When an O atom (bonded to 3 In; 3.81 Å from the defect) at an O vacancy (charge 0; the missing O was bonded to 2 In and 1 Ga; nearest metals Ga at 1.7 Å, In at 1.9 Å, In at 2.7 Å, In at 3.5 Å and In at 3.6 Å) in amorphous InGaZnO$_{4}$ is calculated with r2SCAN (remark: such values missed their lab check; a learned potential made the glass), the ¹⁷O QCC (C_Q) is 4.54 MHz and the η (EFG) is 0.60.